Simulation summary

Formula & Space group & Functional & Average of the 8 shortest interatomic distances from the Ta site [Å] \\
\hline
TaMo$_5$ & #12 & DFT (r2SCAN) & 2.761 \\
Nb$_5$Ta & #12 & DFT (r2SCAN) & 2.868 \\